DFT results

α-Al2O3 (space group R-3c, no. 167), hafnium atom occupying an aluminum lattice site (Hf_Al), net magnetization 1 μB (q = 0), 0 μB (q = -1) by DD-r2SCAN (remark: a lower electronic state was found; one vibration describes it poorly; such values missed their lab check) -> S (q = 0, from the q = -1 geometry) 52, effective vibrational quantum ħΩ at charge 0 along the generalized coordinate Q between charge states 0 and -1 45 meV, S (q = -1, from the q = 0 geometry) 40, effective vibrational quantum ħΩ at charge -1 along the generalized coordinate Q between charge states 0 and -1 49 meV, spectral width of the emission at T = 0 K (h⁺ capture, initial q = -1) 0.66 eV
Au1 Ba1 Sn3 (space group I4mm, no. 107), r2SCAN-optimized geometry by r²SCAN -> G/A (ballistic) across (001) 0.122 ×10¹⁵ S/m², G/A (ballistic) across (100) 0.356 ×10¹⁵ S/m², G/A (ballistic) across (110) 0.348 ×10¹⁵ S/m², G/A (ballistic) across (101) 0.328 ×10¹⁵ S/m², G/A (ballistic) across (111) 0.336 ×10¹⁵ S/m²
CH3Cl adsorbed on the Si-terminated NbSi2(10-12) surface by RPBE//rev-vdW-DF2 (remark: the same calculation in rev-vdW-DF2 missed its lab check) -> adsorption energy (negative values indicate binding) 0.14 eV, ΔE_form with CH4, HCl and H2 gases as the energy reference 1.08 eV
hydroxylated m-ZrO2(-111) with 4.5 bridging OH/nm², reaction O-H* + Ru(tmm)(CO)3 → O-Ru(CO)3(tmm·H)* (Ru(tmm)(CO)3 = tricarbonyl(trimethylenemethane)ruthenium) at a full inhibitor layer of butanethiol (bound by BuSH + OH* → C4H9S* + H2O; 3.0 per nm²), less one molecule per cell,, 1.33 nm² surface unit cell by optB88-vdW//r2SCAN+rVV10 (remark: not checked against measurements; other bonds change too) -> reaction energy with the products still adsorbed, referenced to the separated reactants -0.40 eV